reactant complex of the gas-phase protolysis Hf(N(CH3)2)3Cp + CH3OH → Hf(N(CH3)2)2(CH3O)Cp + HN(CH3)2, 2S+1 = 1
functional: ωB97X-D3(BJ)
H-N distance (bond that the reaction forms): 1.90 Å
H-N Mayer bond order (bond that the reaction forms): 0.06

the transition state of the gas-phase silylation Cu(iPr-amd) + SiHCl3 → Cu(SiCl3) + HiPr-amd, singlet path; HiPr-amd: N,N'-diisopropylacetamidine, iPr-amd: N,N'-diisopropylacetamidinate
functional: ωB97X-D3(BJ)
H-N distance (forming bond): 1.52 Å
H-N Mayer bond order (forming bond): 0.13

reactant complex of the gas-phase protolysis Mo((CH3)3CN)2(N(CH3)2)2 + CH3OH → Mo((CH3)3CN)2(N(CH3)2)(CH3O) + HN(CH3)2, 2S+1 = 1
functional: ωB97X-D3(BJ)
H-N distance (bond that the reaction forms): 2.00 Å
H-N Mayer bond order (bond that the reaction forms): 0.03